First-principles data

Cl4Mn2O [#141] was studied in r2SCAN+U, where its ε_misfit for the best simple lattice match to Ni(001) without symmetry breaking equals 0.1 %.